Simulation summary

formula & space group & system & functional & remark & result \\
\hline
Hf$_3$TiSe$_8$ & P2/m & sheet, 2 monolayers & HSEsol & - & calculated smallest direct gap 0.729 eV \\
HfTiPt$_2$Se$_8$ & C2 & - & rVV10 & - & lowest optical phonon at the zone centre (negative if imaginary) 20.59 cm⁻¹ \\
YPtNi & P31m & $\mathrm{Co_{Ni}}$ (next to 6 Pt and 3 Y), sublattice concentration 1/9 & PBEsol & - & density of states within about 0.4 eV of the Fermi level 0.800 states/eV per atom; spin polarisation near the Fermi level -5.60 %; net spin moment of the cell 0.265 μB; largest spin moment on one atom 0.365 μB \\
La$_4$GeAsS$_2$ & P2/m & neutral $\mathrm{V_{La}}$ (next to 1 As, 2 Ge and 3 S), 32-atom supercell, referenced to the pure elements & PBEsol & - & formation energy 4.70 eV \\
NaHgPS$_4$ & I$\bar{4}$ & - & PBEsol & - & volume 26.3 Å³/atom \\
double perovskite MgLa$_2$GeO$_6$ & - & $\mathrm{Li_{Ge}}$, sublattice concentration 1/4 & LDA & - & net spin moment of the cell 3 μB; largest spin moment on one atom 0.297 μB \\
LaBiIn$_2$O$_6$ & Pmn2$_1$ & - & MACE-MPA-0 (machine-learned potential) & - & volume 14.3 Å³/atom \\
Mg$_5$Sc$_3$(100) slab & I4/mmm & film 12.6 angstroms in thickness & PBEsol & - & density of states within about 0.2 eV of the Fermi level 1.144 states/eV per atom \\
rhombohedral La$_2$CoMnO$_6$ & - & - & r2SCAN & - & formation energy -2.81 eV/atom \\
CuFeBr$_3$I & P1 & $\mathrm{S_{Br}}$ (site 2 of 3), sublattice concentration 1/12 & HSE06 & - & substitution energy 1.62 eV \\
PuH$_3$ & P6$_3$/mmc & $\mathrm{Hf_{Pu}}$, sublattice concentration 1/6 & MACE-MPA-0 (machine-learned potential) & not the ground state & substitution energy 0.23 eV \\
thortveitite-type In$_2$Si$_2$O$_7$ & - & $\mathrm{Co_{In}}$, sublattice concentration 1/6 & PBEsol+DMFT & - & largest lasting moment of a d shell in the paramagnet 3.771 μB; largest instantaneous moment of a d shell 3.797 μB \\